First-principles data

compound	case	method	remark	result
single Al atom on freestanding 1T-SnS2 monolayer with two S vacancies at nearest sites on opposite faces	where the atom settles on the sheet	r2SCAN+rVV10	this method missed its lab check	absolute out-of-plane displacement from the sheet mid-plane 1.40 angstrom
isolated Pb atom on a suspended pristine 1T-PtSe2 monolayer	in its most strongly bound position	r2SCAN+rVV10	-	absolute out-of-plane displacement from the sheet mid-plane 2.72 angstrom; Bader charge of Pb 0.82 e; Hirshfeld magnetic moment of Pb 0.00 μB; net magnetic moment (spin) 0 μB; closest Pb–Se distance 2.76 angstrom; closest Pb–Pt distance 2.83 angstrom
single Ag atom on freestanding 1T-HfSe2 monolayer with two Se vacancies at nearest sites on opposite faces	at the transition state for crossing the sheet	r2SCAN+rVV10	-	absolute out-of-plane displacement from the sheet mid-plane 0.04 angstrom; Bader charge of Ag -0.55 e; closest Ag–Hf distance 2.64 angstrom; closest Ag–Se distance 2.75 angstrom; E_def of the sheet 0.39 eV
single Mo atom on unsupported monolayer hexagonal BN with one B vacancy at 6% equibiaxial tensile strain	at the transition state for crossing the sheet	r2SCAN+rVV10	-	absolute out-of-plane displacement from the sheet mid-plane 0.00 angstrom; Bader charge of Mo 1.53 e; Hirshfeld magnetic moment of Mo 2.43 μB; net magnetic moment (spin) 3 μB; closest Mo–N distance 1.91 angstrom; E_def of the sheet 0.50 eV
one Sn atom on free-standing pristine monolayer 1T-ZrS2	at the transition state for passing through	r2SCAN+rVV10	-	absolute out-of-plane displacement from the sheet mid-plane 0.84 angstrom; Bader charge of Sn 0.35 e; Hirshfeld magnetic moment of Sn 0.00 μB; net magnetic moment (spin) 0 μB; closest Sn–S distance 2.50 angstrom; closest Sn–Zr distance 2.75 angstrom
free-standing monolayer 1H-MoS2 with a 21.8°, Mo-Mo-bonded 5-7 tilt boundary and one adsorbed Cr atom	at the transition state for crossing the sheet	r2SCAN+rVV10	-	absolute out-of-plane displacement from the sheet mid-plane 0.07 angstrom; Bader charge of Cr 0.91 e; closest Cr–S distance 2.33 angstrom; closest Cr–Mo distance 2.36 angstrom; E_def of the sheet 1.71 eV
single Ni atom on free-standing monolayer 1H-WS2 with a V_WS6 vacancy complex (one W and its six S neighbours missing)	where the atom settles on the sheet	r2SCAN+rVV10	this method missed its lab check	absolute out-of-plane displacement from the sheet mid-plane 0.00 angstrom
lone Pd atom on a substrate-free pristine GaS single layer	where the atom settles on the sheet	r2SCAN+rVV10	this method missed its lab check	absolute out-of-plane displacement from the sheet mid-plane 3.49 angstrom